Calculated properties

formula, symmetry, functional, result
Sc₂AgKBr₈, #10, r2SCAN+rVV10, formation energy from the elements -1.64 eV per atom
AuCs₃Se₂, #167, r2SCAN+SOC, spin splitting ΔE_VB 0.00 meV; spin-splitting coefficient α_VB 0.00 eV Å; conduction-band spin splitting Δ_c 0.00 meV; conduction-band spin-splitting constant α 0.00 eV Å
potassium hexafluoroaurate, #166, r²SCAN, pressure derivative of the band gap -35.9 meV/GPa; theoretical volume deformation potential of the band gap a_V 0.77 eV; theoretical derivative of the smallest direct gap with respect to ln V 0.61 eV; bulk modulus B 21.4 GPa
U₂PaNa₃N₆, #12, r2SCAN shifted to the HSE06 gap, refractive index at 589 nm normal to the ab plane 2.14; RI at 589 nm (along a) 2.60; index of refraction along b at a wavelength of 589 nm 2.60
Mg₉Y₂Sr, #166, r²SCAN, average QTAIM atomic volume of Sr 23.5 Å3; average QTAIM atomic volume of Y 24.1 Å3; average QTAIM atomic volume of Mg 26.6 Å3
NiSrBaF₆, #163, r2SCAN+U, energy offset ΔE to the next same-spin valence band 0.00 eV; absolute energy difference between the majority- and minority-spin VBMs 0.12 eV
PtCo₄Sc₅, #123, r²SCAN, V/N 16.0 Å³/atom
C9H15NO3, P21, r2SCAN+rVV10, electron density-of-states effective mass 13 m_e; effective density of states for electrons at room temperature 1.2e+21 per cm³; gap to the next-higher conduction band 0.00 eV; hole effective mass 22 m_e; hole DOS effective mass 19 m_e; effective density of states for holes at room temperature 2e+21 per cm³
Os₄LaB₄, #86, r²SCAN, "CIELAB lightness 75; CIELAB a* -1; color parameter b* 1; CIE 1976 a,b chroma 2"
gallium tantalate, #109, r²SCAN, closest Ta–O contact distance 1.93 Å; closest Ga–O contact distance 1.96 Å
Sc₄SbPTe₂, #10, r²SCAN, ε_2 at 3 eV excluding the intraband (Drude) term 9.7; ε_2 at 5 eV excluding the intraband (Drude) term 8.6
Al₂Pt₄TiTh, #166, r²SCAN, 6d-projected electron count per Th site in the occupied bands 2.7; DOS-weighted average of E − E_F over occupied Th 6d states -2.85 eV; 5f-projected electron count per Th site in the occupied bands 0.5; DOS-weighted average of E − E_F over occupied Th 5f states -2.25 eV; 3d-projected electron count per Ti site in the occupied bands 2.8; DOS-weighted average of E − E_F over occupied Ti 3d states -3.44 eV
In₉Zn₂Y₃, #71, r²SCAN, ω_p 3.63 eV; rms electron group velocity at E_F 6.51 ×10⁵ m/s; ρλ 26.3 ×10⁻¹⁶ Ω m²; lowest plasma frequency ω_p 3.28 eV; largest intraband plasma frequency 3.93 eV; ρ × λ (best axis) 22.0 ×10⁻¹⁶ Ω m²
Au₈Ni₄Y, #139, r²SCAN, shear modulus G 42.1 GPa; Young's modulus (Y) 115 GPa; Poisson's ratio 0.36; volumetric mass density 15 g/cm^3; bulk modulus B 141 GPa; universal anisotropy 0.47
Ni₂MgCuBa₂F₁₄, #2, r2SCAN+U, magnetization 0.046 T; spin polarisation P(E_F) 100 %
Ag₃Br₂Cl₂, #2, r2SCAN+rVV10, width of the energy range where the principal components of Re ε differ in sign 1.18 eV; avg. Im ε_inter for λ from 800 to 2500 nm 11